{"compound": "ZrSb", "space_group": "P6₃/mmc", "method": "r2SCAN+rVV10", "DOS at EF with SOC [per eV per atom]": 0.40}
{"compound": "AgZn14Al", "space_group": "Amm2", "method": "r²SCAN", "optical absorption per unit volume of a small spherical particle in water between 400 and 700 nm [μm²/μm³]": 5.0, "optical absorption per unit volume of a small spherical particle in water between 700 and 1350 nm [μm²/μm³]": 2.7}
{"compound": "W₂Fe₃Pt₄", "space_group": "C2/m", "method": "r²SCAN", "bulk resistivity times mean free path along the axis where the product is largest [×10⁻¹⁶ Ω m²]": 24.8, "spin polarization of the current [%]": -18}
{"compound": "CaNi(CO₃)₂", "space_group": "R3̄", "method": "r2SCAN+U", "magnetization M [μB/atom]": 0.20}